DFT results

crystal  space group  case  functional  remark  result
pre-reaction complex for MoO2Br2 + Si(NH2)(OSiH3)3 → MoO(NHSi(OSiH3)3)(OH)Br2 in the gas phase  -  singlet; second reactant: a molecular model of an amino group on oxide; surface modeled: silicon oxynitride  ωB97X-D3(BJ)  -  H–N distance (bond broken in the reaction) 1.01 Å; Mayer bond order of the reaction's scissile H–N bond 0.91; d(Mo–N) for the bond formed by the reaction 2.36 Å; Mo-N MBO (bond formed on reaction) 0.41; d(H–O) for the bond formed by the reaction 3.40 Å; H-O MBO (bond formed on reaction) 0.00
Ta  #229  interstitial-interstitial H–N complex, supercell, N_sites = 108  r2SCAN  -  distance between the hydrogen and nitrogen atoms in the most energetically favorable arrangement found 4.08 Å
gas-phase reaction C6H5NH2 + cyclo[CH2SiH2CH2SiH2] → C6H5NHSiH2CH2SiH2CH3  -  second reactant: a molecular model of a carbosilane ring of two Si; surface modeled: a low-k organosilicate  ωB97X-D3(BJ)  -  product H-N distance for the bond that was broken 4.53 Å; product Mayer bond order for the broken hydrogen–nitrogen bond 0.00; interatomic distance R(H-C) of the newly created bond in the product 1.10 Å; MBO of the newly formed H–C bond in the product 0.94; interatomic distance R(Si-N) of the newly created bond in the product 1.74 Å; MBO of the newly formed Si–N bond in the product 1.05
an intermediate of the gas-phase reaction C6H5NH2 + SiCl(OSiH3)3 → HCl + Si(OSiH3)3(NHC6H5)  -  singlet, whose only reacting bonds are the old H-N and the new Si-N; second reactant: a molecular model of a chloride; surface modeled: silica  ωB97X-D3(BJ)  -  H–N distance (bond broken in the reaction) 1.10 Å; Mayer bond order of the reaction's scissile H–N bond 0.69; Si–Cl distance (bond broken in the reaction) 3.30 Å; Mayer bond order of the reaction's scissile Si–Cl bond 0.14; d(H–Cl) for the bond formed by the reaction 1.80 Å; H-Cl MBO (bond formed on reaction) 0.38
the product complex of the gas-phase reaction Hf(N(CH3)2)4 + Si(NH2)4 → Hf(NHSi(NH2)3)(N(CH3)2)3 + HN(CH3)2  -  singlet; second reactant: a molecular model of an amino group; surface modeled: silicon nitride  ωB97X-D3(BJ)  -  d(H–N) for the bond formed by the reaction 1.01 Å; H-N MBO (bond formed on reaction) 0.93
gas-phase reaction Hf(N(CH3)2)3Cp + cyclo[NHSiH2NHSiH2] → Hf(cyclo[NSiH2NHSiH2])(N(CH3)2)3 + CpH  -  second reactant: a molecular model of a silazane ring of two Si; surface modeled: silicon nitride  ωB97X-D3(BJ)  a structure keeps a stray imaginary mode  H–N interatomic distance for the bond undergoing reaction in the second reactant 1.00 Å; Mayer bond index for the H-N bond that reacts in the second reactant 0.96
pre-reaction complex of the gas-phase addition MoOF4 + N2H4 → Mo(NH2NH)(OH)F4  -  total electron spin 0  ωB97X-D3(BJ)  -  H–N distance (bond broken in the reaction) 1.02 Å; Mayer bond order of the reaction's scissile H–N bond 0.98; d(Mo–N) for the bond formed by the reaction 2.24 Å; Mo-N MBO (bond formed on reaction) 0.63; d(H–O) for the bond formed by the reaction 2.47 Å; H-O MBO (bond formed on reaction) 0.00
reactant complex of the gas-phase reaction Ru(chd)(CO)2 + Si(NH2)4 → RuH(NHSi(NH2)3)(chd)(CO)2  -  singlet; second reactant: a molecular model of an amino group; surface modeled: silicon nitride; chd: 1,3-cyclohexadiene  ωB97X-D3(BJ)  -  H–N distance (bond broken in the reaction) 1.01 Å; Mayer bond order of the reaction's scissile H–N bond 0.92; d(Ru–H) for the bond formed by the reaction 2.71 Å; Ru-H MBO (bond formed on reaction) 0.04; d(Ru–N) for the bond formed by the reaction 2.26 Å; Ru-N MBO (bond formed on reaction) 0.37
product complex of the gas-phase reaction NH3 + Si(OH)3(Si(OH)3) → SiH(OH)3 + Si(OH)3(NH2)  -  singlet; second reactant: a molecular model of an oxygen vacancy, which is an Si-Si bond; surface modeled: silica  ωB97X-D3(BJ)  -  H–N distance (bond broken in the reaction) 4.60 Å; Mayer bond order of the reaction's scissile H–N bond 0.00; interatomic distance for the Si–Si bond that undergoes cleavage 4.17 Å; Mayer bond order of the breaking Si–Si bond 0.00; d(H–Si) for the bond formed by the reaction 1.47 Å; H-Si MBO (bond formed on reaction) 0.97
product complex of the gas-phase silylation Al(N(CH3)2)3 + SiH4 → Al(N(CH3)2)2(SiH3) + HN(CH3)2  -  total electron spin 0  ωB97X-D3(BJ)  -  d(H–N) for the bond formed by the reaction 1.02 Å; H-N MBO (bond formed on reaction) 0.94
gas-phase silylation Ru(Me-amd)2(CO)2 + SiH4 → Ru(Me-amd)(SiH3)(CO)2 + HMe-amd  -  HMe-amd: N,N'-dimethylacetamidine, Me-amd: N,N'-dimethylacetamidinate  ωB97X-D3(BJ)  -  r(H–N) for the bond formed in the second product 1.00 Å; Mayer bond index for the H-N bond formed in the second product 0.97
transition state of the gas-phase reaction Ru(chd)(CO)2 + cyclo[NHSiH2NHSiH2] → RuH(cyclo[NSiH2NHSiH2])(chd)(CO)2  -  singlet path; second reactant: a molecular model of a silazane ring of two Si; surface modeled: silicon nitride; chd: 1,3-cyclohexadiene  ωB97X-D3(BJ)  -  H-N distance (breaking bond) 1.59 Å; Mayer bond order of the breaking H–N bond 0.20; distance between the Ru and H atoms of the bond being made 1.60 Å; Ru–H Mayer bond order (forming bond) 0.64; distance between the Ru and N atoms of the bond being made 2.12 Å; Ru–N Mayer bond order (forming bond) 0.48